First-principles data

Q: What does r2SCAN ΔSCF on r2SCAN+rVV10 geometries give for a surface Rh atom (bonded to 9 Rh, and to S of the adsorbate; 0.1 Å above the adsorbate-free surface's top heavy atom; one of 2 alike) beside reacted MeSH (split into CH3S (on Rh) and H (on Rh)) on uncovered (111) face of rhodium (θ = 1.01 nm⁻²) (remark: its lab check passed, but had no case like this; other products may be lower)?
A: The core-level Rh 3d5/2 binding energy (from the Fermi level, calibrated to one measured line) is 307.07 eV, the core-level Rh 3d5/2 binding-energy shift (relative to the substrate's own line) is -0.15 eV, the initial-state part of the Rh 3d5/2 shift (relative to the substrate's own line) is -0.32 eV and the final-state (screening) part of the Rh 3d5/2 shift (relative to the substrate's own line) is 0.17 eV.